- Ni9Fe2Mn in #164, (0001) surface plane, 18.2 Å thick film: PBEsol mean nearest-neighbor separation 2.449 angstrom, film thickness (nucleus to nucleus) 16.09 angstrom, shortest interatomic contact 2.424 angstrom
- SnZrS4 in #10, two-dimensional (2D) nanosheet, 1 monolayer: r2SCAN+D3(BJ) mean nearest-neighbor separation 2.556 angstrom, thickness d from the bottommost to the topmost atom 2.917 angstrom, unit cell dimension a 3.657 angstrom, unit-cell edge length b 6.412 angstrom
- trigonal Te in P3121, (0001) surface, 7.9 Å film: PBE mean nearest-neighbor separation 2.724 angstrom, film thickness (nucleus to nucleus) 5.153 angstrom, shortest interatomic contact 2.724 angstrom
- ordered GaAs0.2Sb0.8 in #82, (100) surface plane, 4.8 Å thick film: PBEsol mean nearest-neighbor separation 2.654 angstrom, film thickness (nucleus to nucleus) 4.151 angstrom, shortest interatomic contact 2.465 angstrom